TlLaHfO$_4$ in P4/nmm by r²SCAN+rVV10 -> D$_{calc}$ 8.78 g/cm3, signed distance to the hull of all other phases (positive above) 98 meV atom⁻¹, energy of cohesion 6.64 eV/atom
Ba$_4$Cu in Cmce, ISPIN = 1 by r²SCAN -> D$_{calc}$ 3.68 g/cm3, energy of cohesion 2.37 eV/atom, density of states at the Fermi level 1.36 per eV per atom
Cs$_2$BH$_4$ in P2$_1$/m by r²SCAN+rVV10 -> D$_{calc}$ 2.27 g/cm3, signed distance to the hull of all other phases (positive above) 28 meV atom⁻¹, energy of cohesion 2.84 eV/atom, density of states at the Fermi level 0.17 per eV per atom
Ag$_3$CdSi$_2$AsSe$_5$ in P1, ISPIN = 1 by r²SCAN+rVV10 -> E$_{form}$ -0.3 eV/atom
Na2ZnSiO4 in Pc by HSE -> calculated minimum direct energy gap 5.30 eV
tau-boride Ti$_2$Co$_{21}$B$_6$ by r²SCAN -> E$_{form}$ -0.2 eV/atom
Al2Si2O7 in C2/c, (11-1) surface by r²SCAN -> VBM depth below vacuum 8.3 eV
PrPdIn$_5$ in P4/mmm, (112)-oriented surface by r²SCAN -> WF 4.0 eV
Cs2AgNbS4 in Fddd, (013) surface by r²SCAN -> surface formation energy 0.2 J/m²
TaSn$_2$ in Fddd, (001)-oriented surface by DFT-LDA -> surface formation energy 1.3 J/m²
Sc$_5$ZrN$_4$ in C2/m, (001)-oriented surface by r²SCAN+rVV10 -> surface formation energy 2.0 J/m²
Cs3Hg2MnCl9 in P-3m1 by r²SCAN+rVV10 -> modulus of rigidity 16 GPa, elastic modulus 42 GPa
Cs8MnAu8I15Br8 in P1 by HSEsol -> calculated bandgap 0.0 eV
chalcopyrite BeSiAs$_2$ in I$\bar{4}$2d, start: r²SCAN by GW (G0W0 from r²SCAN) -> calculated bandgap 1.9 eV
PaZnGe$_2$ in P4/mmm by r²SCAN -> modulus of rigidity 60 GPa, elastic modulus 153 GPa
AgNbO$_3$ in Cmcm by r²SCAN -> E$_{form}$ -2.1 eV/atom